Simulation summary

Task: estimate the r2SCAN+U result for UAm3O7 (Cmcm).
Answer: effective density of valence states at 300 K 1.1e+20 per cm³, distance to the next valence band of its spin 0.07 eV and distance to the valence top of the other spin 2.68 eV

Task: estimate the r2SCAN+rVV10 result for C6H6Cl2CuN4 (P-1).
Answer: effective density of valence states at 300 K 5e+20 per cm³, distance to the next valence band of its spin 0.00 eV and distance to the valence top of the other spin 0.10 eV